Calculated properties

PBE0-D3(BJ)//ωB97X-D3(BJ) run on Cr(CO)4(PH3) + CO dissociation channel of the isolated Cr(CO)5(PH3) molecule (remark: not checked against measurements) finished: bond dissociation energy at 0 K = 1.91 eV